Q: What does r²SCAN+rVV10 give for a shorted capacitor of wurtzite Al0.67Sc0.33N (0001) between W(110) electrodes (8 cation planes thick, ordered alloy with zigzag chains of the rarer cation, bcc W strained to fit the film, abrupt single-domain model, with 1/3 N removed for each outermost cation at its top interface, polarized toward the top interface) (remark: not checked against measurements; includes any change in the interface's reconstruction)?
A: The energy change from the stoichiometric interface (relative to N2 at 0 K, uncorrected) is 3.11 eV per N removed.